When NaVTeO₅ in P2₁/c, No. 14 is calculated with r²SCAN, the shear modulus is 24.6 GPa, the Young's modulus is 60.9 GPa, the Poisson ratio is 0.24, the density is 4.22 g/cm³, the hydrostatic bulk modulus is 34.8 GPa and the universal anisotropy index is 1.0.